Calculated properties

The (001) surface of Cu2Sb-type MnAlGe (P4/nmm) (11.7 Å film) was studied in PBEsol, where its γ_surf equals 1.47 J/m^2.
Within MACE-MPA-0 (machine-learned potential), the (112̄0) face of Zr₂CN (R3̄m) (9.8-Å-thick slab) is found to have a γ_surf of 2.81 J/m^2.
The (010) surface of SnGeN2 (Ima2) (3.8 Å film) was studied in r2SCAN, where its γ_surf equals 1.17 J/m^2.
The (100) face of Zn₃S₂Se (Imm2) (5.8-Å-thick slab) was studied in MACE-MPA-0 (machine-learned potential), where its γ_surf equals 0.41 J/m^2.
The (110) face of RuIrGeSi (P4mm) (6.2-Å-thick slab) was studied in PBEsol, where its γ_surf equals 1.53 J/m^2.
Within MACE-MPA-0 (machine-learned potential), the (101̄0) face of NaBaP (P6̄2m) (13.6-Å-thick slab) is found to have a γ_surf of 0.57 J/m^2.
The (112̄0) face of Ca₃SSe₂ (P6̄m2) (4.1-Å-thick slab) was studied in PBE, where its γ_surf equals 0.54 J/m^2.
Within LDA, the (11-20) surface of Cd2AsCl (P3m1) (9.0 Å film) (remark: doubtful: it includes the strain energy of another functional's geometry) is found to have a γ_surf of 0.17 J/m^2.
The (112̄0) face of NbVCO (R3m) (6.1-Å-thick slab) was studied in PBEsol, where its γ_surf equals 2.61 J/m^2.
The (110) surface of AuIn2 (Fm-3m) (6.9 Å film) was studied in PBEsol, where its γ_surf equals 0.71 J/m^2.
The (11-20) surface of CdHgSSe (R3m) (6.5 Å film) was studied in PET-OMAD-S (machine-learned potential), where its γ_surf equals 0.31 J/m^2.
The (11-20) surface of alpha-Ta2C (P-3m1) (6.2 Å film) was studied in PBE (remark: doubtful: it includes the strain energy of another functional's geometry), where its γ_surf equals 3.66 J/m^2.
Within PBE, the (111) face of L12 scandium trialuminide (14.1-Å-thick slab) (remark: doubtful: it includes the strain energy of another functional's geometry) is found to have a γ_surf of 1.23 J/m^2.
The (110) face of Mo₆C₅ (C2/m) (8.9-Å-thick slab) was studied in r2SCAN (remark: doubtful: it includes the strain energy of another functional's geometry), where its γ_surf equals 1.81 J/m^2.
The (112̄0) face of InAlO₃ (R3c) (5.2-Å-thick slab) was studied in optB88-vdW (remark: doubtful: it includes the strain energy of another functional's geometry), where its γ_surf equals 1.43 J/m^2.
Within PBE+D3, the (110) surface of rock-salt LiCl (Fm-3m) (12.6 Å film) (remark: doubtful: it includes the strain energy of another functional's geometry) is found to have a γ_surf of 0.61 J/m^2.